According to rVV10, GaSbSSe2 in #156 has an enthalpy of formation of -0.37 eV per atom.